Calculated properties

| crystal | symmetry | theory | remark | ferromagnetic stabilization energy relative to the lowest competing magnetic order [meV per magnetic atom] |
|---|---|---|---|---|
| BaFeO3 | R3m | r2SCAN+U | - | -63 |
| Ca2Ir2I | P-6m2 | r²SCAN | the magnetic order is undecided | 1 |
| FePt7O16 | P-1 | r²SCAN | the magnetic order is undecided | -1 |